DFT results

Within r2SCAN+U, LiGdMnO3 [Cmcm] is found to have an electron effective mass along [001] of 0.25 m_0 and an a-axis electron effective mass of 0.28 m_0.
Mg2Rh5SiB2 [P4/mbm, #127] was studied in r²SCAN, where its electron occupation of the 4d subshell per rhodium atom equals 8.4, its normalized first moment of the occupied Rh 4d projected density of states about E_F equals -3.29 eV, its electron occupation of the 3p subshell per silicon atom equals 2.8, its normalized first moment of the occupied Si 3p projected density of states about E_F equals -4.66 eV, its electron occupation of the 2p subshell per boron atom equals 2.5 and its normalized first moment of the occupied B 2p projected density of states about E_F equals -4.85 eV.
Ca2Pt4ZnGe3 [P-4m2] was studied in r²SCAN (remark: elastically unstable), where its single-crystal elastic constant C11 equals 142 GPa, its single-crystal elastic constant C12 equals 81.1 GPa, its single-crystal elastic constant C13 equals 119 GPa, its single-crystal elastic constant C33 equals 171 GPa, its single-crystal elastic constant C44 equals 36.0 GPa and its single-crystal elastic constant C66 equals -12.8 GPa.
La3NiRh2In2Sn [Amm2] was studied in r²SCAN, where its reflectance at 450 nm equals 51 %, its reflectance at 550 nm equals 55 %, its reflectance at 633 nm equals 55 % and its reflectance at 650 nm equals 56 %.